Calculations on in-plane migration of the substitutional Ge plus Ru-site vacancy pair along the Σ3 (111)[1-10] symmetric tilt boundary of RuAl with the CsCl structure with DFT (r2SCAN) (remark: not checked against measurements) yield a ΔE_seg (reference: same defect in bulk RuAl, negative = segregation favored) of -1.48 eV.